Computed values

[r²SCAN+rVV10] KRbCrH5 in Pmmm (remark: not the ground state; doubtful): directionally averaged hole effective mass (harmonic mean) = 8.737 m_e